First-principles data

Tl<sub>3</sub>PbU<sub>3</sub>Se<sub>8</sub> (space group R-3m)
functional: r²SCAN+rVV10
atomic volume: 31 Å³ per atom

Yb<sub>2</sub>CdGe<sub>2</sub> (space group P4/mbm)
functional: DFT (r2SCAN)
compression modulus: 62 GPa

Sr<sub>3</sub>Mn<sub>2</sub>TcO<sub>9</sub> (space group P-3m1)
functional: hybrid DFT (HSE06)
calculated VBM–CBM gap: 0.0 eV

C<sub>8</sub>H<sub>10</sub>CuN<sub>8</sub>O<sub>6</sub> (space group P-1)
functional: r²SCAN+rVV10 shifted to the HSE06 gap
n(0): 1.75
high-frequency dielectric constant: 3.06
RI at 589 nm: 1.79
long-wavelength birefringence: 0.251
birefringence value (Δn) at λ = 589 nm: 0.267
V-number: 24